First-principles data

alpha-quartz silicon dioxide (space group #154), F–Hf complex (F_{O}–Hf_{Si}), M_tot = 0 μ_B at q = +1, M_tot = 1 μ_B at q = 0, metastable state at q = +1 / r²SCAN (remark: it has rearranged away from the named sites; one charge is never the lowest (negative U); this method missed its lab check) / trap level Et − Ev (0/+): 4.58 eV / trap depth Ec − Et (0/+): 2.03 eV
cubic ordered Mg0.125Zn0.875Se (space group #216), Zn-site Zr, alloy with ordered site occupancy, 4b crystallographic site with 4 adjacent selenium atoms, 2.47 Å away on average / HSE (remark: less sure for a partly filled d or f shell; the host's gap may be too narrow) / trap level Et − Ev (+/2+): 1.32 eV / trap depth Ec − Et (+/2+): 1.18 eV / trap level Et − Ev (0/+): 2.27 eV / trap depth Ec − Et (0/+): 0.23 eV
β-silicon nitride, Al–Si complex (Al_{Si}–Si_{N}), N site, CN = 3 (Si), d_avg = 1.74 Å, M = 0 μB (q = 0), 1 μB (q = -1), metastable at q = 0 / r²SCAN (remark: one charge is never the lowest (negative U); the pair isn't bound at some charges; this method missed its lab check) / trap level Et − Ev (-/0): 2.38 eV / trap depth Ec − Et (-/0): 2.61 eV
wurtzite aluminum nitride, N-site Sb, total magnetization (μB): 1 for q = +1, 0 for q = 0 / r²SCAN (remark: this method missed its lab check) / trap level Et − Ev (0/+): 1.51 eV / trap depth Ec − Et (0/+): 3.39 eV
diamond cubic Si (space group Fd-3m), Zn on Si's site next to Zn on Si's site, net spin 2 μB at charge 0 and 1 μB at charge -1 / HISS (remark: the spin is unsure; this method missed its lab check) / trap level Et − Ev (-/0): 0.38 eV / trap depth Ec − Et (-/0): 1.04 eV
hexagonal molybdenum ditelluride, Mo-site Be / G₀W₀@r2SCAN + r2SCAN+rVV10 relaxation energies (remark: not converged with the cell's size; not checked against measurements) / trap level Et − Ev (0/+): 0.10 eV
rhombohedral PZT 50/50 (space group #160), Ti-site Ga / DD-RSH-CAM (remark: a lower state may be missing; this method missed its lab check) / trap level Et − Ev (-/3+): 0.66 eV / trap depth Ec − Et (-/3+): 3.76 eV
zinc-blende boron phosphide (space group #216), B-site Re / DD-RSH-CAM (remark: spin-orbit coupling matters here, and is left out; less sure for a partly filled d or f shell; a charge may not be stable) / trap level Et − Ev (0/+): 0.04 eV / trap depth Ec − Et (0/+): 1.91 eV
zircon-type hafnium orthosilicate, Pt interstitial / DD-RSH-CAM (remark: a lower state may be missing; spin-orbit coupling matters here, and is left out; less sure for a partly filled d or f shell; this method missed its lab check) / trap level Et − Ev (+/2+): 4.02 eV / trap depth Ec − Et (+/2+): 4.87 eV / trap level Et − Ev (0/+): 4.32 eV / trap depth Ec − Et (0/+): 4.58 eV / trap level Et − Ev (2-/0): 6.33 eV / trap depth Ec − Et (2-/0): 2.57 eV
monoclinic ZrO2 (space group P21/c), Pb on Zr's site, net spin 0 μB at charge 0 and 1 μB at charge -1 / HISS (remark: one charge is never the lowest (negative U); this method missed its lab check) / trap level Et − Ev (-/0): 3.89 eV / trap depth Ec − Et (-/0): 2.24 eV
α-aluminum trifluoride (space group #167), Ag interstitial / HSE (remark: a lower state may be missing; the guest may have taken a host atom's site; less sure for a partly filled d or f shell; the host's gap may be too narrow; this method missed its lab check) / trap level Et − Ev (-/+): 8.91 eV / trap depth Ec − Et (-/+): 1.64 eV
nickel ad-atom on a free-standing GaTe sheet one layer thick / rev-vdW-DF2 (remark: the same atoms are lower as another defect; such values missed their lab check) / trap level Et − Ev (0/+): -0.07 eV / trap depth Ec − Et (0/+): 1.53 eV / vacuum-referenced (+1/0) charge transition level: -5.57 eV / trap level Et − Ev (-/0): 1.63 eV / trap depth Ec − Et (-/0): -0.18 eV / vacuum-referenced (0/-1) charge transition level: -3.87 eV
interstitial O in amorphous In-Ga-Zn oxide (In:Ga:Zn = 5:1:6), at a site where it rests at charge 0 as a peroxide ion, with O bonded to Zn at 1.97 Å, Zn at 1.99 Å, and O bonded to In at 2.15 Å, In at 2.24 Å / HSE06 (relaxed in HSE06) (remark: a learned potential made the glass; not checked against measurements, and a related check on crystals missed; one site in one model; includes a lasting rearrangement of the glass) / trap level Et − Ev (2-/0): 1.65 eV
3C-SiC (space group F-43m), interstitial Au / G₀W₀@r2SCAN + r2SCAN relaxation energies (remark: a lower state may be missing; spin-orbit coupling matters here, and is left out; less sure for a partly filled d or f shell; the guest may have taken a host atom's site; not converged with the cell's size; not checked against measurements) / trap level Et − Ev (+/2+): 0.71 eV
tetragonal ordered AlSb0.5As0.5 (space group #115), Al-site Cd, atomically ordered alloy / HSE (remark: spin-orbit coupling matters here, and is left out; not converged with the cell's size; not checked against measurements) / trap level Et − Ev (-/0): 0.40 eV / trap depth Ec − Et (-/0): 0.94 eV
an extra Ir atom in amorphous Nb2O5, mean over cells' lowest sites / DD-PBE0 on r2SCAN geometries (remark: not checked against measurements; a learned potential made the glass) / trap level Et − Ev (+/3+): 2.98 eV